Simulation summary

Task: estimate the r2SCAN + transition-state theory result for an O vacancy holding one H in amorphous InGaZnO4 of low density (4.75 g/cm³) (mean over sites) (remark: a learned potential made the glass; not checked against measurements).
Answer: log10 of the lowest-barrier hop's rate per second (charge +1, from H on metal to a hydroxyl, at 100 °C) -1.2, log10 of the lowest-barrier hop's rate per second (charge +1, from H on metal to a hydroxyl, at 250 °C) 2.9 and log10 of the lowest-barrier hop's rate per second (charge +1, from H on metal to a hydroxyl, at 400 °C) 5.3